crystal; theory; minimum optical phonon frequency ω_min at the Γ point (imaginary modes negative) [cm⁻¹]
L10 NbIr; HSE; 149.1